Calculated properties

| Crystal | Case | Method | Remark | Result |
|---|---|---|---|---|
| otherwise H-covered 4H-SiC(000-1) | reaction Al(CH3)3(g) → Al(CH3)2* + CH3* (dissociative adsorption) at two neighbouring top atoms (bare C and bare C), 0.98 nm² cell | rev-vdW-DF2//r2SCAN+rVV10 | not checked against measurements | energy of adsorption before reaction, with negative values for bound states -1.10 eV; reaction energy ΔE, separated reactants → product -4.20 eV |
| biaxially strained Cl-covered Si(001)-(2×1), ε = −1.5% | reaction GeH4(g) + Cl* → H* + GeH3Cl(g) (exchange with a surface group; the two bonds swap partners) at a surface Si atom, cell cross-section 2.29 nm² parallel to the surface | HSE06-D3(BJ)//r2SCAN+rVV10 | not checked against measurements | energy of adsorption before reaction, with negative values for bound states -0.19 eV; reaction energy from separated reactants to separated products 0.26 eV; energy of the adsorbed products relative to the separated reactants, before desorption 0.27 eV |
| H/Si₀.₅Ge₀.₅(100)-(2×1) with 1 H on every dimer atom | reaction Si-H* + SiH(NMe2)3 → Si-SiH(NMe2)2* + HNMe2 (ligand exchange on a hydrogen-ended surface), cell cross-section 1.22 nm² parallel to the surface | RPBE//r2SCAN+rVV10 | not checked against measurements; one random arrangement of the alloy | energy of adsorption before reaction, with negative values for bound states 0.42 eV; reaction energy from separated reactants to separated products 0.69 eV; energy of the adsorbed products relative to the separated reactants, before desorption 1.50 eV |
| otherwise H-covered Ge(110) | reaction H2O(g) → OH* + H* (dissociative adsorption) at two bonded surface atoms (bare Ge and bare Ge), 1.36 nm² cell | rev-vdW-DF2//r2SCAN+rVV10 | not checked against measurements | energy of adsorption before reaction, with negative values for bound states -0.59 eV; reaction energy ΔE, separated reactants → product -1.04 eV |
| β-Si₃N₄(0001) substrate with reactive-site densities of 6.0 NH₂/nm² and 6.0 NH/nm² | reaction N-SiH3* + NH3 → N-SiH2(NH2)* + H2 (co-reactant's ligand exchange; following N-H* + SiH3(NiPr2) → N-SiH3* + HNiPr2; the grafted Si is bonded to one NH of the surface), cell cross-section 1.50 nm² parallel to the surface | ωB97M-V//r2SCAN+rVV10 | not checked against measurements | energy of adsorption before reaction, with negative values for bound states -0.25 eV; reaction energy from separated reactants to separated products -0.48 eV; energy of the adsorbed products relative to the separated reactants, before desorption -0.55 eV; E_des (product) 0.07 eV |
| hydroxylated (0001) surface of α-Al₂O₃ with a bridging OH density of 15.3 nm⁻² | reaction O-H* + SiH2(NHtBu)2 → O-SiH2(NHtBu)* + tBuNH2 (first ligand exchange), cell cross-section 1.37 nm² parallel to the surface | r2SCAN+rVV10 | not checked against measurements | energy of adsorption before reaction, with negative values for bound states -1.09 eV; reaction energy from separated reactants to separated products -0.72 eV; energy of the separated products relative to the separated reactants, at the best site found -1.05 eV; energy of the adsorbed products relative to the separated reactants, before desorption -1.33 eV; E_des (product) 0.61 eV |
| bare HfO₂(1̄11) in the monoclinic phase | reaction HfCl4 → HfCl3* + Cl* (dissociative adsorption), cell cross-section 1.31 nm² parallel to the surface | HSE06-D3(BJ)//r2SCAN+rVV10 | not checked against measurements | energy of adsorption before reaction, with negative values for bound states -3.72 eV; reaction energy ΔE, separated reactants → product -3.40 eV |
| otherwise bare GaN(101̄0) | reaction NH3(g) + CH3* → NH2* + CH4(g) (exchange with a surface group; the molecule's H atom bonds to the surface group's C atom, and the rest of the molecule stays on the surface) at a surface Al atom next to N, H on an adjacent N, 1.32 nm² surface cell | RPBE//r2SCAN+rVV10 | not checked against measurements | energy of adsorption before reaction, with negative values for bound states -1.04 eV; reaction energy from separated reactants to separated products -0.84 eV; energy of the adsorbed products relative to the separated reactants, before desorption -0.72 eV; E_des (product) -0.13 eV |
| hydroxylated α-cristobalite SiO₂(101) with 4.9 single silanols per nm² | reaction O-TaCl4* + AlMe3 → O-TaMeCl3* + AlMe2Cl (ligand swap with a co-reactant; following O-H* + TaCl5 → O-TaCl4* + HCl; the grafted Ta is bonded to one O and one OH of the surface), cell cross-section 1.63 nm² parallel to the surface | HSE06-D3(BJ)//r2SCAN+rVV10 | not checked against measurements | energy of adsorption before reaction, with negative values for bound states -1.09 eV; reaction energy from separated reactants to separated products -0.29 eV; energy of the separated products relative to the separated reactants, at the best site found -0.38 eV; energy of the adsorbed products relative to the separated reactants, before desorption -1.65 eV; E_des (product) 1.36 eV |
| InF₃(011̄2) slab | ligand transfer F* + AlCl(CH3)2 → Cl* + AlF(CH3)2, which hands Cl to a top In atom (originally bonded to 6 F), simulation cell with a 1.17 nm² cross-section parallel to the surface | rev-vdW-DF2//r2SCAN+rVV10 | not checked against measurements | energy of adsorption before the reaction step (negative if bound) -1.92 eV; reaction energy with the surface in its lowest-energy configuration found, separated reactants to separated products -0.59 eV |
| bare WO₃(001) in the monoclinic phase | reaction SiMe3(NMe2) → SiMe3* + NMe2* (dissociative adsorption), cell cross-section 1.08 nm² parallel to the surface | rev-vdW-DF2//r2SCAN+rVV10 | not checked against measurements | energy of adsorption before reaction, with negative values for bound states -0.64 eV |
| bare bixbyite In2O3(111) | ligand transfer O* + NbF5 → O-NbF4* + F*, which hands F to a top In atom (originally bonded to 5 O), 1.78 nm² cell | rev-vdW-DF2//r2SCAN+rVV10 | not checked against measurements | energy of adsorption before the reaction step (negative if bound) -1.99 eV; ΔE_rxn (separated reactants → product) -1.55 eV; best-site reaction energy, ΔEr, with the separated reactants as the zero of energy -1.52 eV |
| clean InAs(110) | reaction HfCl4 → HfCl3* + Cl* (dissociative adsorption), cell cross-section 1.57 nm² parallel to the surface | r2SCAN+rVV10 | not checked against measurements | energy of adsorption before reaction, with negative values for bound states -1.24 eV; reaction energy ΔE, separated reactants → product -0.82 eV |
| otherwise clean GaN(10-10), strained by +3.0% in its plane | reaction NH3(g) + CH3* → NH2* + CH4(g) (exchange with a surface group; the molecule's H atom bonds to the surface group's C atom, and the rest of the molecule stays on the surface) at a surface Ga atom, a neighbouring N bears H, 1.40 nm² cell | ωB97M-V//r2SCAN+rVV10 | not checked against measurements | energy of adsorption before reaction, with negative values for bound states -1.57 eV; reaction energy from separated reactants to separated products 0.14 eV; energy of the adsorbed products relative to the separated reactants, before desorption -0.23 eV; E_des (product) 0.37 eV |
| bare Cu(111) | reaction MoO2Cl2 → MoOCl2* + O* (dissociative adsorption), 0.88 nm² cell | r2SCAN+rVV10 | not checked against measurements | energy of adsorption before reaction, with negative values for bound states -1.45 eV |
| (111)-oriented platinum with a clean surface | etch step NF3(g) → F (on 1 Pt) + NF2 (on 1 Pt) (NF3 breaking its N-F bond), simulation cell with a 1.07 nm² cross-section parallel to the surface | RPBE//r2SCAN+rVV10 | not checked against measurements; its electronic state is in doubt | energy of adsorption before the reaction step (negative if bound) 0.49 eV; ΔE_rxn (separated reactants → product) -0.54 eV |
| adsorbate-free rutile-type TiO₂(110) | etch step SF4(g) → F (on 1 Ti) + SF3 (on 1 O) (SF4 breaking its S-F bond), simulation cell with a 1.15 nm² cross-section parallel to the surface | r2SCAN+rVV10 | not checked against measurements; sensitive to the slab's thickness | energy of adsorption before the reaction step (negative if bound) -0.90 eV; ΔE_rxn (separated reactants → product) -1.56 eV |
| hydroxylated rutile SnO2(110), with 4.7 terminal OH and 4.7 bridging OH per nm² | reaction O-H* + HfCl4 → O-HfCl3* + HCl (first ligand exchange), 1.29 nm² cell | rev-vdW-DF2//r2SCAN+rVV10 | not checked against measurements; a more strongly bound state lies off this path; sensitive to the slab's thickness | energy of adsorption before reaction, with negative values for bound states -1.29 eV |
| clean Si(001)-(2×1) with a subsurface As atom under the reaction site | reaction AsH3(g) → AsH2* + H* (dissociative adsorption) at the two atoms of one dimer (bare Si and bare Si), cell cross-section 2.36 nm² parallel to the surface | RPBE//r2SCAN+rVV10 | not checked against measurements; its electronic state is in doubt | energy of adsorption before reaction, with negative values for bound states -0.38 eV; reaction energy ΔE, separated reactants → product -1.69 eV |
| AlN(101̄0) with NH₂ on every surface Al and H on every surface N, one per atom | reaction N-H* + WF6 → N-WF5* + HF (first ligand exchange), cell cross-section 0.93 nm² parallel to the surface | r2SCAN+rVV10 | not checked against measurements; other bonds change too | energy of adsorption before reaction, with negative values for bound states -1.44 eV; reaction energy from separated reactants to separated products -0.99 eV; energy of the adsorbed products relative to the separated reactants, before desorption -1.57 eV; E_des (product) 0.57 eV |
| amorphous InGaZnO4 with 6.9 OH per nm² | reaction O-SiH2(NHtBu)* + H2O → O-SiH2(OH)* + tBuNH2 (co-reactant's ligand exchange; following O-H* + SiH2(NHtBu)2 → O-SiH2(NHtBu)* + tBuNH2; the grafted Si is bonded to one O of the surface), 1.16 nm² cell | HSE06-D3(BJ)//r2SCAN+rVV10 | not checked against measurements; one patch of a glass that a learned potential made | energy of adsorption before reaction, with negative values for bound states -0.64 eV; reaction energy from separated reactants to separated products -0.24 eV; energy of the adsorbed products relative to the separated reactants, before desorption -0.85 eV; E_des (product) 0.60 eV |